Simulation summary

## amorphous InGaZnO4 of low density (4.75 g/cm³), In atom (bonded to 6 O at 2.08 to 2.54 Å), defect-free, quenched sample 4
DFT-r2SCAN results
remark: such values missed their lab check, which had only other elements; a learned potential made the glass
¹¹⁵In quadrupole coupling C_Q (eQV_zz/h): -156 MHz
EFG asymmetry parameter η: 0.60

## bare AlN(10-10), C atom (in C3H7O; bonded to 3 H and C; C-C 1.52 Å) of reacted iPrOH (split into C3H7O (on Al) and H (on N)), coverage 1.08 per nm²
r2SCAN+rVV10 results
remark: other products may be lower
d_C-H: 1.09 Å
height above the topmost non-hydrogen atom of the adsorbate-free surface: 4.1 Å